Simulation summary

1. C in Fd-3m, Al on C's site next to Mg on C's site, charge +1, spin 1, about C3v symmetry, nucleus: C with 3 C at 1.49 to 1.51 Å and 1 Mg at 1.99 Å, with the most spin, mean of 3 alike: PBEsol on HSE06 geometries ¹³C isotropic hyperfine parameter a_iso 36.9 MHz, b(¹³C) (where A∥ = a + 2b) 21.8 MHz, N↑ − N↓ in the atom's Voronoi cell 0.376 electrons